monoclinic Rb2GdScO4 (111) surface in No. 10; r²SCAN+rVV10; VBM depth below vacuum: 3.47 eV
orthorhombic ScInSe3 (010) surface in No. 36; r²SCAN+rVV10; VBM depth below vacuum: 6.29 eV